{"formula": "PAsO₄", "sg": "Pnma", "case": "-2% equibiaxial strain in (100)", "xc": "GLLB-SC", "conduction-band effective mass [m_0]": 1.27}